DFT results

1. ordered KBr₀.₇₅Cl₀.₂₅ (space group Pm3̄m): HSE06 (remark: doubtful: it includes the strain energy of another functional's geometry) E_mix (ref. KCl and KBr, both Fm3̄m) 6.622 meV per atom
2. Cs₂GeCl₆ (space group Fm3̄m): PBE formation energy from the elements -1.48 eV atom⁻¹; vs observed: formation enthalpy = -1451 kJ/mol (single crystal, 298 K)